Calculated properties

Calculations on orthorhombic HgMgTe<sub>2</sub> (Pmn2<sub>1</sub>, orthorhombic) with AM05 yield an isotropic aggregate V<sub>S</sub> of 1.312 km/s and a Debye temperature Θ<sub>D</sub> from the average sound velocity of 137.9 K.

Calculations on NaLiCa2AsP (Pm) (2 + 2 superlattice) with PBEsol (remark: doubtful) yield an effective mass of electrons of 0.63 m₀.

With GLLB-SC, we obtain for Ag2WS4 (I-42m) (+3% uniaxial strain along [100], other dimensions held) a calculated minimum direct band gap of 2.401 eV.

With HSE06, we obtain for monoclinic HfNa<sub>2</sub>Br<sub>2</sub>I<sub>4</sub> (C2/m, monoclinic) a frequency of the lowest Γ-point optical mode (negative values denote imaginary frequencies) of 21.36 cm-1.

With WC, we obtain for La4Ag2O (I4/mmm) a density of states within about 0.2 eV of the Fermi energy of 0.814 states/eV per atom.

Calculations on LaCeIr2Ga6 (Amm2) (+2% biaxial strain in the (001) plane, other dimensions held) with HSE06 yield a calculated band gap of 0.00 eV.

Calculations on ZnY2O4 (Fd-3m) with optPBE-vdW yield an average volume per atom of 14.6 Å^3/atom.

With r²SCAN, we obtain for tetragonal In<sub>2</sub>MgGeN<sub>4</sub> (I-42m, tetragonal) an average volume per atom of 13.6 Å^3/atom.

Calculations on ZrMoSe4 (P-6m2) with LDA (remark: without LO-TO splitting) yield a highest-frequency Γ mode without LO–TO splitting of 319 cm-1.

Calculations on Co2Pt2CuAl (P4mm) with r²SCAN yield a calculated band gap of 0.00 eV.

Calculations on HfTaMn2 (P4/mmm) with PBEsol (remark: doubtful: it relaxed to a cell whose proportions differ from the given one's by over 8%) yield an average volume per atom of 14.5 Å^3/atom.

Calculations on rhombohedral SiP (silicon phosphide) (R-3m, rhombohedral) (-1% (0001) biaxial strain) with PBEsol on HSE06 bands + spin-orbit coupling yield an electron mobility (directional average, 300 K) of 252.7 cm² V⁻¹ s⁻¹, a mean electron mobility in the plane of strain at room temperature of 200.2 cm² V⁻¹ s⁻¹ and a μ<sub>e</sub> at room temperature (⊥ strained plane) of 357.7 cm² V⁻¹ s⁻¹.